G₀W₀@r2SCAN, with the vacuum from r2SCAN gives the (21-34) facet of rhombohedral Sc3AlO6 (scandium aluminum oxide) in R-3, No. 148 an E_vac − E_CBM (G0W0, most stable face) of 0.30 eV and an IP (G0W0, most stable surface) of 7.57 eV.